{"compound": "SiO2 on Si(001) under 1.5% biaxial compression", "system": "Si dangling bond (backed by three Si, a centre of the Pb family) near the interface, 0.9 Å into the Si from interface 1", "method": "r²SCAN", "remark": "one site in one model; shallow levels aren't counted", "stable charge with the Fermi level at the VBM of Si [e]": 0.00, "stable charge with the Fermi level at the CBM of Si [e]": -1}